- K<sub>2</sub>SnF<sub>6</sub> (potassium tin fluoride) [P-3m1, trigonal]: PBEsol static ε<sub>r</sub> 9.3
- Be<sub>3</sub>HgTeS<sub>3</sub> [R3m, rhombohedral]: PBEsol (remark: doubtful) static ε<sub>r</sub> 11.0